K2Ag2Au [Immm]
functional: r²SCAN
volume per atom: 28.1 A^3/atom

Mg2Cu [Fddd]
functional: r2SCAN+rVV10
bulk modulus B0: 63 GPa